DFT results

DFT-HSE06 run on α-quartz SiO2, Ge–P defect pair (Ge_Si–P_Si), charge 0, spin 1/2, about C1 symmetry, nucleus: P with 4 O at 1.49 to 1.55 Å, part of the defect, 3.17 Å from the atom with the most spin (remark: this charge is never the stable one) finished: local spin population from Voronoi analysis = 0.008 electrons, local p-channel spin population (PAW-sphere projection) = 0.003 electrons, d-orbital spin population in the atom's PAW sphere = 0.004 electrons